Calculated properties

ordered Mg0.2Cd0.4Hg0.4Te in #160, -1% biaxial strain parallel to (0001) | r2SCAN | E_strain 1.577 meV/atom | average of the two in-plane principal stresses (tension taken as positive) -0.731 GPa
β-Si3N4, under uniaxial strain of +2% in the [0001] direction | PET-OMat-S (machine-learned potential) | E_strain 5.993 meV/atom | σ (uniaxial, tension positive) 8.907 GPa
Mg2 N2 Zn1 in #139, uniaxial [100] strain of +2%, laterally clamped | r2SCAN | E_strain 3.588 meV/atom | σ (uniaxial, tension positive) 4.947 GPa
C1 Cs1 F1 O3 Sr1 in #187, -0.75% biaxial strain parallel to (11-20) | r2SCAN | E_strain 0.578 meV/atom | average of the two in-plane principal stresses (tension taken as positive) -0.710 GPa
InAl3Ga2N6 in Cm, -1.5% biaxial strain in the (001) plane | PBEsol | E_strain 6.708 meV/atom | average of the two in-plane principal stresses (tension taken as positive) -6.385 GPa
ordered SnS0.25Te0.75 in #166, under uniaxial strain of +2% in the [11-20] direction | PET-OMAD-S (machine-learned potential) | E_strain 1.349 meV/atom | σ (uniaxial, tension positive) 0.734 GPa
CaZnOS in P63mc, -0.75% uniaxial strain along [11-20] | PBEsol | E_strain 0.306 meV/atom | σ (uniaxial, tension positive) -0.775 GPa
B2 N1 P1 in #156, ε_biax = +3% in the (10-10) plane, all other strains zero | GFN1-xTB (tight binding) | E_strain 28.04 meV/atom | average of the two in-plane principal stresses (tension taken as positive) 15.73 GPa
ordered Si0.3Ge0.7 in #160, +1% biaxial strain parallel to (0001) | PET-OMat-S (machine-learned potential) | E_strain 2.275 meV/atom | average of the two in-plane principal stresses (tension taken as positive) 1.567 GPa
Hf1 O2 in #29, under uniaxial strain of -3% in the [001] direction | r2SCAN | E_strain 11.46 meV/atom | σ (uniaxial, tension positive) -10.64 GPa
As1 S3 Zn1 in #12, +1% biaxial strain parallel to (001) | PBEsol+D3(BJ) | E_strain 1.617 meV/atom | average of the two in-plane principal stresses (tension taken as positive) 1.462 GPa
ordered Mg0.5Zn0.5S in #115, +1% biaxial strain parallel to (001) | PET-OMat-S (machine-learned potential) | E_strain 0.945 meV/atom | average of the two in-plane principal stresses (tension taken as positive) 0.699 GPa
ordered Hf0.5Zr0.5S1.5Te0.5 in #8, ε_biax = +1.5% in the (100) plane, all other strains zero | r2SCAN+D3(BJ) | E_strain 4.916 meV/atom | average of the two in-plane principal stresses (tension taken as positive) 2.043 GPa
tetragonal PbTiO3 in P4mm, +1.5% biaxial strain in the (110) plane | r2SCAN | E_strain 3.022 meV/atom | average of the two in-plane principal stresses (tension taken as positive) 2.763 GPa
Al1 Ga2 Ir3 in #123, ε_biax = +1.5% in the (001) plane, all other strains zero | PBEsol | E_strain 10.11 meV/atom | average of the two in-plane principal stresses (tension taken as positive) 7.478 GPa
2H-YCuO2, +1% biaxial strain parallel to (0001) | MACE-MPA-0 (machine-learned potential) | E_strain 1.822 meV/atom | average of the two in-plane principal stresses (tension taken as positive) 1.837 GPa